Calculated properties

PBE run on YScTa2O8 [No. 1] (remark: doubtful: it includes the strain energy of another functional's geometry) finished: excess enthalpy over a mechanical mixture of P21 YTaO4 and P21 ScTaO4 = 8.132 meV per atom